Computed values

Au₂CuNi₃Sn₆ [P3̄1m], neutral Au interstitial, 36-atom cell / r2SCAN / largest shift of a host atom 2.613 Å
Cl₂NbSe₂ [P1̄], 2D form, 2 layers / HSE06+D3 / electron affinity 3.77 eV
Sc5Pd4Ge6 [C2/m], neutral Ne interstitial, 30-atom cell, from the pure elements / r2SCAN / defect formation energy 2.81 eV
GeNi₃Pd₃Si₅ [P4mm], neutral Ge vacancy, 48-atom cell / r2SCAN (remark: doubtful: the result may have an error that comes from the set-up or the analysis) / mean outward shift of the defect site's first shell of neighbours -0.037 Å
Al₂C₂CrV₃ [P3m1], (112̄0) face, 4.3 Å film / HSE06 / density of states within about 0.2 eV of the Fermi level 0.282 states/eV per atom
Ag₅Zr [C2/m], Au-on-Ag substitution (next to 12 Ag), 1 in 30 / SOGGA11 / density of states within about 0.4 eV of the Fermi level 0.446 states/eV per atom
FIRb, film, in (101) orientation,, about 8 Å thick (on the ordered crystal's own axes) / HISS / electron affinity 2.13 eV
CuBi3O6 [P2/m], (110) surface, 12.6 Å film / optB86b-vdW / ionization energy 5.38 eV
NaO₂Tl [I4₁/amd], (101) face, 12.8 Å film / HSE06 / surface energy 0.48 J/m2
Br₂I₂Zr [P1̄] / r2SCAN+D3(BJ) / lattice constant a 7.025 Å / lattice constant b 7.121 Å / lattice constant c 7.936 Å
NiTi₂Zn₅ [I4/mmm], (100) face, 9.6 Å film / PBEsol / density of states within about 0.2 eV of the Fermi level 0.627 states/eV per atom / spin polarisation near the Fermi level -4.45 % / largest spin moment on one atom 0.912 μB
O₄SiZn₂-V, Cu-on-Si substitution, 1 in 4 / PBEsol+DMFT / largest lasting moment of a d shell in the paramagnet 0.552 μB / largest instantaneous moment of a d shell 0.962 μB